Calculated properties

BF3 on unpassivated NiAl(110) (coverage 1.08 per nm², intact) was studied in r²SCAN+rVV10, where its shortest B(adsorbate)-Ni(surface) bond length equals 2.07 Å, its shortest F(adsorbate)-Al(surface) bond length equals 1.90 Å and its largest B-F bond length change upon adsorption equals 0.200 Å.
Within r²SCAN+rVV10, BH3 adsorbed on bare NiSi(010), in the setting Pnma, whose b is the shortest axis (coverage 0.89 per nm², intact) (remark: the thin slab distorts; the surface is metastable, as it has a lower form) is found to have a shortest B(adsorbate)-Ni(surface) bond length of 2.12 Å, a shortest B(adsorbate)-Si(surface) bond length of 2.05 Å, a shortest H(adsorbate)-Ni(surface) bond length of 1.75 Å and a largest B-H bond length change upon adsorption of 0.124 Å.